GGA-PBEsol predicts that AlNi2Nb8Si (space group P422) (lattice fixed to that of Nb8Ni2SnSi) has a density of states within about 0.4 eV of the Fermi level of 0.927 states/eV per atom.
DFT-LDA predicts that 2H-SiGe (+1.2% [11-20] uniaxial strain) has a volume of 20.7 Å³ per atom.
GGA-PBE gives Ba2SbNbO6 (space group Amm2) a density of 5.756 g/cm³, a mean distance to the nearest neighbour of 2.094 Å, a lattice constant a of 8.280 Å, a lattice constant b of 6.375 Å, a lattice constant c of 6.398 Å and a mean distance from the Sb site to its 6 nearest neighbours of 2.288 Å.
GGA-PBEsol gives Al2In4AsSb5 (space group P3m1) a formation energy of -0.07 eV per atom.